Calculated properties

HSEsol+SOC run on zirconium ditelluride [R3̄m], sheet, 1-layer-thick film finished: theoretical bandgap = 0.00 eV
r2SCAN+D4 run on In3Ga3N4As2 [Cm], neutral In vacancy (next to 3 N), 36-atom cell finished: density of states N(E) averaged over approximately EF ± 0.4 eV = 0.086 states/eV per atom
vdW-DF2 run on ordered PbSe₀.₂₅Te₀.₇₅ [Pmmm], neutral missing lead atom (site 1 of 3), vs. pure elements, 32 atoms/cell (remark: doubtful: it includes the strain energy of another functional's geometry) finished: ΔEf = 1.89 eV
PBEsol run on HfZrNb₂N₄ [P3m1], (112̄0) slab, d_slab = 6.1 Å finished: surface energy = 2.68 J/m^2
r2SCAN run on La₂SnPbO₂ [P4mm] finished: energy of mixing ΔE_mix (reference states: LaSnO and LaPbO, both in space group P4/nmm) = 2.685 meV/atom
r2SCAN run on La2IrRh3Ga4 [P-4m2], neutral N interstitial, 30-atom cell finished: density of states N(E) averaged over approximately EF ± 0.4 eV = 0.414 states/eV per atom
MACE-MPA-0+D3(BJ) (machine-learned potential) run on 3R-tungsten disulfide [R3m] finished: single-crystal elastic constant C44 = 7.86 GPa, νH = 0.243
HSE06 run on Ta₂W₂S₃Se₅ [P3m1], neutral missing sulfur atom (site 2 of 3), 36-site supercell finished: density of states N(E) averaged over approximately EF ± 0.4 eV = 0.292 states/eV per atom
PBEsol run on Hf3ZrPt4Al2Bi2 [C2] finished: directionally averaged hole effective mass (harmonic mean) = 0.573 m₀, energy of mixing ΔE_mix (reference states: Zr₂Pt₂AlBi and Hf₂Pt₂AlBi, both in space group I4̄2d) = -0.355 meV/atom
PBEsol+DMFT run on Hf₃MnIr₂ [P4/mmm] finished: theoretical bandgap = 0.00 eV
MS2 run on CdSe, (10-10) film, about 11 Å thick, with Te for the outermost Se finished: VBM depth below vacuum = 5.19 eV
HSE06 run on LaPtNiAl [R3m], neutral nickel on the aluminum site, 32-site supercell finished: density of states N(E) averaged over approximately EF ± 0.4 eV = 0.439 states/eV per atom
r2SCAN run on Ag₂Cu₃ [P4/mmm], (100) slab, d_slab = 6.9 Å finished: average nearest-neighbour interatomic distance = 2.516 Å, film thickness measured between the outermost atomic centers = 5.656 Å, smallest interatomic separation = 2.373 Å
r2SCAN+D3(BJ)-ATM run on SrScAgSSe2 [Cmcm] finished: directionally averaged hole effective mass (harmonic mean) = 0.441 m₀
PBEsol run on RbLi₂AcBi₂ [P3̄m1] finished: ΔEf = -0.69 eV/atom
r2SCAN run on Y6PSe3S2 [C2/m], neutral N interstitial, 36-atom cell, from the pure elements finished: ΔEf = -0.41 eV
PBEsol run on ordered Sr₀.₇Ca₀.₃ [P1̄] finished: bulk modulus = 14 GPa
PBEsol run on Hf4Zr4C7N [Cm], neutral Hf vacancy (site 3 of 4), 48-atom cell, from the pure elements finished: ΔEf = 9.94 eV
r2SCAN run on Ni₄PdAg₃ [Fmmm] (remark: doubtful: it includes the strain energy of another functional's geometry) finished: energy of mixing ΔE_mix (reference states: Pd₅Ag₃ and Ni₅Ag₃, both in space group Fmmm) = 14.53 meV/atom
HSE06 run on Ru₂CoNiGe₄ [Cm], (010) slab, d_slab = 3.7 Å finished: electron work function = 4.87 eV
HSEsol run on Li₂PdBr₆ [P3̄1m], sheet, thickness of 2 layers finished: theoretical bandgap = 2.23 eV
PET-MAD-S 1.6 (machine-learned potential) run on Hf₆C₅ [R3̄m], neutral missing hafnium atom (site 3 of 3), C-rich limit, 33-atom supercell finished: ΔEf = 3.31 eV
HSE06 run on PtAuGa₂ [Pmc2₁] finished: theoretical bandgap = 0.00 eV
r2SCAN+rVV10 run on stannite Cu₂HgSiTe₄, manganese at the mercury position, 1 out of 4 finished: theoretical maximum gap around the Fermi energy = 0.223 eV, theoretical highest occupied to lowest unoccupied eigenvalue gap = 0.223 eV